Crystal; Space group; System; Theory; Remark; DOS near EF (about ±0.2 eV) [states/eV per atom]
RuPt5Pd4; P4/mmm; (101) surface, 10.8 Å film; HSE06; doubtful; 0.958